{"compound": "tetragonal NaGe5", "space_group": "P-42_1m, #113", "system": "+1% uniaxial strain along [110]", "method": "LDA", "DOS within ~0.4 eV of EF [states/eV per atom]": 0.201, "uniaxial normal stress (compression negative) [GPa]": 1.303}
{"compound": "monoclinic Hf2VTiSi4", "space_group": "Pm, #6", "method": "r2SCAN+SOC", "DOS within ~0.2 eV of EF [states/eV per atom]": 0.437}
{"compound": "orthorhombic Ti2NbCo2Al3", "space_group": "Pmm2, #25", "system": "-2.4% uniaxial strain along [100]", "method": "PBE", "DOS within ~0.2 eV of EF [states/eV per atom]": 0.902, "spin polarisation near the Fermi level [%]": 12.70, "maximum atom-resolved spin moment [μB]": 0.644, "elastic strain energy [meV per atom]": 2.992, "uniaxial normal stress (compression negative) [GPa]": -2.290}
{"compound": "monoclinic Na2H2OS", "space_group": "Pm, #6", "method": "GW (G0W0 from PBE)", "calculated energy band gap [eV]": 5.3}
{"compound": "orthorhombic ZrVSi2", "space_group": "Pmmm, #47", "method": "PET-OMAD-S (machine-learned potential)", "softest optical mode frequency at q = 0 (negative if unstable) [cm⁻¹]": -74.03}
{"compound": "tetragonal ZnAl2Se4 (zinc aluminum selenide)", "space_group": "I-4, #82", "method": "PET-OMAD-S (machine-learned potential)", "B0 [GPa]": 41, "expt.": "bulk modulus = 43.7 GPa (defect chalcopyrite, second-order Birch-Murnaghan fit, high-pressure X-ray diffraction)"}
{"compound": "Zr3HfO8", "space_group": "P4/mmm", "method": "SevenNet-l3i5 (machine-learned potential)", "formation enthalpy [eV/atom]": -3.3}
{"compound": "AgF2", "system": "sheet", "method": "PBEsol", "WF [eV]": 7.0}
{"compound": "orthorhombic SnCN2H5Cl3", "space_group": "Amm2, #38", "method": "PBE+D3", "calculated lowest direct bandgap [eV]": 1.612}
{"compound": "trigonal TiTa3Co8", "space_group": "P3m1, #156", "system": "-0.75% uniaxial strain along [0001]", "method": "PBEsol", "DOS within ~0.4 eV of EF [states/eV per atom]": 1.408, "elastic strain energy [meV per atom]": 0.905, "uniaxial normal stress (compression negative) [GPa]": -2.951}
{"compound": "cubic perovskite rubidium cadmium fluoride", "method": "vdW-DF", "volume [Å^3/atom]": 19}
{"compound": "trigonal ScGe2SbTe5", "space_group": "P3m1, #156", "system": "-1.2% biaxial strain in the (0001) plane", "method": "LDA", "remark": "doubtful: the gap is so narrow that the bands may be inverted", "hole effective mass (harmonic mean over directions) [m0]": 0.072}
{"compound": "trigonal Ga2AlN3", "space_group": "P3m1, #156", "system": "+1.6% biaxial strain in the (10-10) plane", "method": "PET-MAD-S 1.6 (machine-learned potential)", "elastic strain energy [meV per atom]": 6.964, "half-trace of the in-plane stress tensor (compression negative) [GPa]": 6.160}
{"compound": "cassiterite (tin dioxide)", "method": "PBE", "crystal density [g/cm^3]": 6.681, "mean NN distance [Å]": 2.084, "lattice parameter a [Å]": 4.816, "lattice parameter c [Å]": 3.230, "shortest interatomic distance involving Sn [Å]": 2.084, "expt.": "density = 6.95 g/cm³ (cassiterite, single crystal), a = 4.737, c = 3.185 Å (tetragonal)"}
{"compound": "CdMn3Te4", "space_group": "P-3m1", "method": "PBE", "remark": "doubtful", "DOS within ~0.2 eV of EF [states/eV per atom]": 0.188, "spin polarisation near the Fermi level [%]": 12.05}
{"compound": "orthorhombic Nb2Mo2Ge3Si5", "space_group": "Amm2, #38", "method": "PBE", "formation enthalpy [eV/atom]": -0.3}